With LDA, we obtain for a 4-layer stack of BN in Ab Bc Cb Ba stacking (atomic planes listed from the bottom, A/B/C for anions and a/b/c for cations) (remark: not checked against measurements) a valence band edge E_v relative to the vacuum above the top surface of -5.835 eV and an E_CBM w.r.t. the vacuum above the top surface of -1.840 eV.
With LDA, we obtain for 4L-MoSe2 with an AbA–BcB–CaC–AbA stacking sequence (atomic planes listed from the bottom, A/B/C for anions and a/b/c for cations) (remark: not checked against measurements) a valence band edge E_v relative to the vacuum above the top surface of -5.272 eV and an E_CBM w.r.t. the vacuum above the top surface of -4.445 eV.
Calculations on a 5-layer stack of WS2 in AbA BcB CaC BcB CbC stacking (sites lettered from the bottom, anions in capitals) with rev-vdW-DF2 with spin-orbit coupling (remark: not checked against measurements) yield a valence band maximum at the Γ point with respect to the top-surface vacuum level of -5.329 eV, a layer-projected weight of the valence band maximum (VBM) on layer 1 from the bottom of 4 %, a layer-projected weight of the valence band maximum (VBM) on layer 2 from the bottom of 24 %, a layer-projected weight of the valence band maximum (VBM) on layer 3 from the bottom of 44 %, a layer-projected weight of the valence band maximum (VBM) on layer 4 from the bottom of 24 % and a layer-projected weight of the valence band maximum (VBM) on layer 5 from the bottom of 4 %.
Calculations on a 5-layer stack of MoS2 in AbA CaC AbA BcB CbC stacking (atomic planes listed from the bottom, A/B/C for anions and a/b/c for cations) with HSE06 on r2SCAN+rVV10 geometries (remark: not checked against measurements) yield a valence band maximum at the Γ point with respect to the top-surface vacuum level of -5.796 eV, a layer-projected weight of the valence band maximum (VBM) on layer 1 from the bottom of 3 %, a layer-projected weight of the valence band maximum (VBM) on layer 2 from the bottom of 15 %, a layer-projected weight of the valence band maximum (VBM) on layer 3 from the bottom of 36 %, a layer-projected weight of the valence band maximum (VBM) on layer 4 from the bottom of 37 % and a layer-projected weight of the valence band maximum (VBM) on layer 5 from the bottom of 9 %.
With optB86b-vdW, we obtain for a 5-layer stack of WSe2 in AbA CaC AbA BcB CaC stacking (atomic planes listed from the bottom, A/B/C for anions and a/b/c for cations) (remark: not checked against measurements) a valence band edge E_v relative to the vacuum above the top surface of -5.128 eV and an E_CBM w.r.t. the vacuum above the top surface of -4.066 eV.
With HSE06 on r2SCAN+rVV10 geometries, we obtain for the MoSe2/MoSe2/WSe2 trilayer (bottom to top) with AbA CaC AbA stacking (anion positions in capital letters, lowest plane first, strained to remove the lattice mismatch) (remark: not checked against measurements) a valence band maximum at the Γ point with respect to the top-surface vacuum level of -5.435 eV, a layer-projected weight of the valence band maximum (VBM) on layer 1 from the bottom of 13 %, a layer-projected weight of the valence band maximum (VBM) on layer 2 from the bottom of 50 %, a layer-projected weight of the valence band maximum (VBM) on layer 3 from the bottom of 37 %, an energy of the conduction band bottom at K with the top-side vacuum level set to zero of -3.826 eV and a contribution of layer 1 from the bottom to the conduction band minimum of 0.00 %.
Calculations on a bilayer of α-In2Se3 (fourfold side up) on α-In2Se3 (fourfold side down) in AbBcA BaCcB stacking (sites lettered from the bottom, anions in capitals) with rev-vdW-DF2 (remark: not checked against measurements; a layer's own planes slip at some shifts, so it may keep its form only by symmetry) yield a valence band edge E_v relative to the vacuum above the top surface of -5.242 eV and an E_CBM w.r.t. the vacuum above the top surface of -4.754 eV.
With rev-vdW-DF2 with spin-orbit coupling, we obtain for a 3-layer H-MoTe2 slab in the AbA/BaB/AbA configuration (atomic planes listed from the bottom, A/B/C for anions and a/b/c for cations) (remark: not checked against measurements) an E_v(K) vs. top-surface vacuum level of -4.943 eV, a layer-projected weight of the valence band maximum (VBM) on layer 1 from the bottom of 45 %, a layer-projected weight of the valence band maximum (VBM) on layer 2 from the bottom of 10 %, a layer-projected weight of the valence band maximum (VBM) on layer 3 from the bottom of 45 %, a vacuum-aligned CBM at fractional position 0.60 along Γ→K (top-side vacuum reference) of -4.130 eV and a contribution of layer 1 from the bottom to the conduction band minimum of 25 %.
Calculations on a pair of identically oriented InSe monolayers stacked as AbbA BccB (compressive normal stress of 4 GPa across the layers, letters run bottom to top, capital letters denote anions) with optB86b-vdW (remark: not checked against measurements) yield a valence band edge E_v relative to the vacuum above the top surface of -5.625 eV and an E_CBM w.r.t. the vacuum above the top surface of -4.783 eV.
Calculations on a monolayer of SnSe isostructural with SnS (optimized from a polar starting geometry) with HSE06 on r2SCAN+rVV10 geometries (remark: not checked against measurements) yield a valence band maximum relative to the vacuum above (at 0.78 of the way from Γ to X) of -4.744 eV and a vacuum-aligned CBM at fractional position 0.84 along Γ→Y (top-side vacuum reference) of -3.134 eV.